{"formula": "InSn3Cl7 (indium tin chloride)", "sg": "C2/m, no. 12", "xc": "r2SCAN+rVV10", "E_f [eV/atom]": -1.1}
{"formula": "GeKLaSe4", "sg": "P21, no. 4", "xc": "r2SCAN+rVV10", "n-type DOS effective mass [mₑ]": 1.5, "electron effective density of states (Nc) at 300 K [per cm³]": 4.7e+19, "spacing of the two lowest CBs [eV]": 0.14, "effective hole mass [mₑ]": 0.67, "hole DOS mass mdh [mₑ]": 1.6, "effective DOS Nv (T = 300 K) [per cm³]": 5.3e+19}